W, Y_W defect, substituted fraction x = 1/32 / LDA / N(E) within ~0.4 eV of EF: 0.459 states/eV per atom
rhombohedral Al3Ga2PAs4 (space group R3m, #160) / r²SCAN / theoretical widest DOS gap near the Fermi level EF: 1.597 eV / theoretical energy separation between the highest filled and lowest empty states: 1.597 eV
Rh2Pt (space group P-3m1), Ir substituting for Pt, 1 in 9 / r2SCAN+SOC (remark: doubtful: it includes the strain energy of another functional's geometry) / ΔE_sub: 0.08 eV
Hf24Ga6SiC17 (space group P31m) / rev-vdW-DF2 / N(E) within ~0.4 eV of EF: 0.221 states/eV per atom